Compound & Space group & Method & Volume [A^3/atom] \\
\hline
YGaO3 & No. 74 & DFT (PBEsol) & 11.0 \\